First-principles data

beta-PbO by r2SCAN → orientationally averaged effective hole mass (harmonic average) 2.147 m_0
ZnMgSiO4 (Imma) by PBEsol → orientationally averaged effective hole mass (harmonic average) 1.118 m_0
β-H2CdO2, ultrathin sheet, 1 layer by PBEsol+D3(BJ) (remark: doubtful) → orientationally averaged effective hole mass (harmonic average) 1.246 m_0
AlAgKF5 (Pmmm) by PBEsol (remark: doubtful) → orientationally averaged effective hole mass (harmonic average) 4.870 m_0
Si3H (P-3m1), ultrathin sheet, 2 layers by LDA → orientationally averaged effective hole mass (harmonic average) 0.220 m_0
Zn4Te3Se (P-43m) by PBEsol → orientationally averaged effective hole mass (harmonic average) 0.183 m_0, Hill-averaged shear modulus GH 25.03 GPa, polycrystalline Young's modulus (Hill) 64.93 GPa, highest Gamma-point phonon wavenumber of the calculated cell 190.3 cm-1, mixing energy relative to ZnTe and ZnSe in the F-43m structure 16.40 meV atom⁻¹
In4Se3S (C2/m) by r2SCAN+D3(BJ) → orientationally averaged effective hole mass (harmonic average) 0.264 m_0
NaLiCa2H2Si2O8 (P1) by PBEsol → orientationally averaged effective hole mass (harmonic average) 2.027 m_0, mixing energy relative to NaCaHSiO4 and LiCaHSiO4 in the P21 structure 3.092 meV atom⁻¹
NbAlO4 (Pbcn) by r2SCAN → orientationally averaged effective hole mass (harmonic average) 1.482 m_0
BN (P-6m2) by r2SCAN (remark: doubtful) → orientationally averaged effective hole mass (harmonic average) 0.955 m_0
Al2GaScIn2N6 (Cm) by PBEsol → orientationally averaged effective hole mass (harmonic average) 0.650 m_0, mixing energy relative to InGaAlN3 and InScAlN3 in the Cm structure 6.900 meV atom⁻¹
Hf4SeS7 (P3m1) by PBE+D3(BJ) → orientationally averaged effective hole mass (harmonic average) 0.635 m_0, Hill-averaged shear modulus GH 27.73 GPa, polycrystalline Young's modulus (Hill) 67.03 GPa, highest Gamma-point phonon wavenumber of the calculated cell 327.7 cm-1, mixing energy relative to HfS2 and HfSe2 in the P-3m1 structure 1.193 meV atom⁻¹
NbTaNa2O6 (R3) by PBE (remark: doubtful) → orientationally averaged effective hole mass (harmonic average) 4.364 m_0
TiZrLi4O6 (C2) by LDA (remark: doubtful) → orientationally averaged effective hole mass (harmonic average) 1.354 m_0
ZrHf4Se10 (C2/m) by r2SCAN → orientationally averaged effective hole mass (harmonic average) 0.541 m_0
Zn2Mg3CdO6 (P1) by LDA → orientationally averaged effective hole mass (harmonic average) 0.939 m_0
BiSbSTe2 (R3m) by r2SCAN+D4 → orientationally averaged effective hole mass (harmonic average) 0.135 m_0
Sn4SeS7 (P3m1) by r2SCAN+rVV10 → orientationally averaged effective hole mass (harmonic average) 1.504 m_0, mixing energy relative to SnS2 and SnSe2 in the P-3m1 structure 3.275 meV atom⁻¹
CrLiNaO4 (Cmcm) by PBEsol → orientationally averaged effective hole mass (harmonic average) 2.869 m_0
Ge3SnSi2N8 (Pm) by PBEsol (remark: doubtful) → orientationally averaged effective hole mass (harmonic average) 1.717 m_0
PbSe, sheet by revTPSS → orientationally averaged effective hole mass (harmonic average) 0.134 m_0
GaInLi2O4 (P-3m1) by PBEsol → orientationally averaged effective hole mass (harmonic average) 1.451 m_0
Hf2O2STe (P21) by LDA → orientationally averaged effective hole mass (harmonic average) 0.541 m_0
AlInCdO4 (R3m) by PBE+D3 → orientationally averaged effective hole mass (harmonic average) 2.686 m_0
MoWO6 (Pmc21), ultrathin sheet, 1 layer by r2SCAN+rVV10 → orientationally averaged effective hole mass (harmonic average) 1.183 m_0
ZrSi4GeN8 (I-4) by RPBE (remark: doubtful) → orientationally averaged effective hole mass (harmonic average) 2.286 m_0
ScGe2SbSe5 (P3m1), ultrathin sheet, 1 layer by rev-vdW-DF2 (remark: doubtful) → orientationally averaged effective hole mass (harmonic average) 0.305 m_0
Na3LiNb4O12 (C2) by r2SCAN → orientationally averaged effective hole mass (harmonic average) 3.344 m_0, highest Gamma-point phonon wavenumber of the calculated cell 804.8 cm-1
Na4MoWO8 (F-43m) by r2SCAN → orientationally averaged effective hole mass (harmonic average) 6.021 m_0, highest Gamma-point phonon wavenumber of the calculated cell 940.5 cm-1, mixing energy relative to Na2WO4 and Na2MoO4 in the Fd-3m structure -0.093 meV atom⁻¹
GaAlInYO6 (R3) by PBEsol → orientationally averaged effective hole mass (harmonic average) 2.147 m_0, Hill-averaged shear modulus GH 82.89 GPa, polycrystalline Young's modulus (Hill) 212.7 GPa, elastic stiffness c11 338.3 GPa, elastic stiffness c12 160.8 GPa, elastic stiffness c13 88.22 GPa
In2Ga2BAlAs6 (Cm) by PBEsol (remark: doubtful: the gap is so narrow that the bands may be inverted) → orientationally averaged effective hole mass (harmonic average) 0.061 m_0
SnZnO3 (C2/m) by PBEsol (remark: doubtful) → orientationally averaged effective hole mass (harmonic average) 3.823 m_0